DFT results

Si-I, H_i-Ag_Si complex, charge +1, spin 1/2, about C1 symmetry, nucleus: Si with 3 Si at 2.32 to 2.35 Å and 1 Ag at 2.52 Å, with the most spin / DFT-HSE06 / net spin on the atom (in its Voronoi cell): 0.310 electrons / net s spin on the atom (in its PAW sphere): 0.014 electrons / net p spin on the atom (in its PAW sphere): 0.124 electrons